Q: What does PBE0 give for In3P2As (I-4m2)?
A: The computed bandgap is 1.65 eV.

Task: estimate the HSE06 hybrid DFT result for YSc2In3N6 (P4mm) (P4mm order with 0% unlike pairs) (remark: doubtful: it includes the strain energy of another functional's geometry).
Answer: relative energy vs. the P4mm ordering with 40% heteroatomic pairs -9.388 meV atom⁻¹